{"formula": "diamond cubic Si", "case": "interstitial Co, q = +1, S = 2/2, without phonon–carrier scattering, n_def = 1×10²⁰ cm⁻³", "xc": "HSE06 (partly with r2SCAN force constants) + T-matrix and Boltzmann transport", "remark": "the same calculation in r2SCAN missed its lab check on dopants that give free carriers; leaves out scattering by the defect's spin or reorientation", "phononic thermal conductivity kph at 200 K [W/mK]": 141, "phononic thermal conductivity kph at 400 K [W/mK]": 73.1, "phononic thermal conductivity kph at 600 K [W/mK]": 50.4}
{"formula": "zinc-blende GaAs", "sg": "F-43m", "case": "interstitial Mn, q = +2, S = 5/2, without phonon–carrier scattering, n_def = 1×10²⁰ cm⁻³", "xc": "HSE06 (partly with r2SCAN force constants) + T-matrix and Boltzmann transport", "remark": "the same calculation in r2SCAN missed its lab check on dopants that give free carriers; the defect's scattering is probably a little low; leaves out scattering by the defect's spin or reorientation", "phononic thermal conductivity kph at 200 K [W/mK]": 45.4, "phononic thermal conductivity kph at 400 K [W/mK]": 24.5, "phononic thermal conductivity kph at 600 K [W/mK]": 16.7}
{"formula": "AlSb", "sg": "F-43m", "case": "Ti substituting for Al, q = -1, S = 2/2, without phonon–carrier scattering, n_def = 1×10²⁰ cm⁻³", "xc": "r2SCAN + T-matrix and Boltzmann transport", "remark": "this method missed its lab check on dopants that give free carriers; the defect's scattering is probably a little low; leaves out scattering by the defect's spin or reorientation", "phononic thermal conductivity kph at 200 K [W/mK]": 42.3, "phononic thermal conductivity kph at 400 K [W/mK]": 24.3, "phononic thermal conductivity kph at 600 K [W/mK]": 16.9}
{"formula": "zinc-blende ZnTe", "case": "Mg substituting for Zn, 1 × 10²⁰ neutral defects per cubic centimeter", "xc": "HSE06 (partly with r2SCAN force constants) + T-matrix and Boltzmann transport", "remark": "the same calculation in r2SCAN missed its lab check; the change in the bonds probably reaches beyond the atoms calculated", "phononic thermal conductivity kph at 200 K [W/mK]": 24.7, "phononic thermal conductivity kph at 400 K [W/mK]": 11.6, "phononic thermal conductivity kph at 600 K [W/mK]": 7.09}